DFT results

DFT-r2SCAN run on Y4Ru3Ga in P4/mmm finished: interband ε2 at 0.5 eV = 50, interband ε2 at 0.75 eV = 30, interband ε2 at 1 eV = 27, interband ε2 at 1.25 eV = 24, interband ε2 at 1.5 eV = 19, interband ε2 at 2 eV = 15
r²SCAN+rVV10 run on MgHgTe2 in C2/c finished: ΔE_hull = 56 meV atom⁻¹, cohesion energy = 2.43 eV per atom, mass density = 6.32 g/cm3, E_form (SOC) = -0.536 eV per atom